Q: What does PBE0-D3(BJ)//ωB97X-D3(BJ) give for the electron-impact fragmentation of FeF(CO) gas into the anion FeF⁻ and the cation CO⁺ (remark: not checked against measurements)?
A: The minimum energy thermochemically required for the reaction at 0 K is 14.05 eV.

Task: estimate the PBE0-D3(BJ)//ωB97X-D3(BJ) result for the formation of the Rh(CO)₃⁺/Br⁻ ion pair in electron collisions with free RhBr(CO)₃ molecules (remark: not checked against measurements).
Answer: minimum energy thermochemically required for the reaction at 0 K 7.44 eV

Q: What does PBE0-D3(BJ)//ωB97X-D3(BJ) give for the gas-phase dissociative ionization e⁻ + GaMe2(CH2Ph) → GaMe(CH2Ph) + CH3⁺ + 2 e⁻ (remark: not checked against measurements)?
A: The minimum energy thermochemically required for the reaction at 0 K is 13.07 eV.

Task: estimate the r2SCAN-D4//ωB97X-D3(BJ) result for the gas-phase dissociative ionization e⁻ + ZnCl2(PMe3) → ZnCl(PMe3) + Cl⁺ + 2 e⁻ (remark: not checked against measurements).
Answer: minimum energy thermochemically required for the reaction at 0 K 17.67 eV

Q: What does PBE0-D3(BJ)//ωB97X-D3(BJ) give for the gas-phase dissociative electron attachment e⁻ + ZnH(NMe2) → Zn(NMe2) + H⁻ (remark: not checked against measurements)?
A: The minimum energy thermochemically required for the reaction at 0 K is 2.76 eV.

Task: estimate the CCSD(T)//ωB97X-D3(BJ) result for dissociative electron capture by gaseous CF₃I to give CF₂I⁻ and atomic fluorine (remark: not checked against measurements).
Answer: minimum energy thermochemically required for the reaction at 0 K 2.63 eV

Task: estimate the CCSD(T)//ωB97X-D3(BJ) result for dissociative electron ionisation of an isolated SiH(NCO) molecule into SiH⁺, neutral NCO and 2 outgoing electrons (remark: not checked against measurements).
Answer: minimum energy thermochemically required for the reaction at 0 K 12.61 eV

Q: What does r2SCAN-D4//ωB97X-D3(BJ) give for the formation of the WClBr₃⁺/Br⁻ ion pair in electron collisions with free WClBr₄ molecules (remark: not checked against measurements)?
A: The minimum energy thermochemically required for the reaction at 0 K is 6.62 eV.